Q: What does RPBE give for bismuth grain boundary diffusion in fcc copper at the Σ9 (221)[1-10] symmetric tilt GB (remark: the same calculation in r2SCAN missed its lab check)?
A: The energy of the substitutional Bi above the most stable state of Bi there is 0.44 eV, the energy of the pair of substitutional Bi and a vacancy on Cu sites above the most stable state of Bi there is 0.00 eV and the energy of the Bi interstitial or interstitialcy above the most stable state of Bi there is 1.01 eV.